DFT results

With PBEsol ΔSCF on HSE06 geometries, we obtain for the mean line of the regular In atoms inside the amorphous In2O3 in a stack of HfO₂ on In₂O₃ (both amorphous) (remark: one small model of the interface) an In 3d XPS chemical shift relative to the free InCl₃ molecule (solid referred to the valence band edge of amorphous In₂O₃, molecule to the vacuum level) of -10.33 eV.

With PBEsol ΔSCF on HSE06 geometries, we obtain for the mean line of the regular In atoms inside the amorphous InGaZnO4 in a stack of amorphous Al2O3 on amorphous InGaZnO4 (remark: one small model of the interface) an In 3d XPS chemical shift relative to the free InCl₃ molecule (solid referred to the valence band edge of amorphous InGaZnO₄, molecule to the vacuum level) of -10.08 eV.